Calculated properties

- bixbyite In2O3 in Ia-3, pair made of fluorine on the oxygen site and carbon on the oxygen site: DFT-HSE06 (remark: C_O–F_O(+7) may not be converged; the host may rearrange around C_O–F_O(+5); C_O–F_O(+5) may not be converged) (7+/5+) transition level above the valence band 1.00 eV, (7+/5+) transition level below the conduction band 1.60 eV
- Cd2Sn2AsP3 in C2, Sn on Cd's site: DFT-HSE06 (remark: further charges may be stable) (2+/+) double donor level above the valence band 0.94 eV, (2+/+) double donor level below the conduction band 0.02 eV, (+/0) donor level above the valence band 0.97 eV, (+/0) donor level below the conduction band 0.00 eV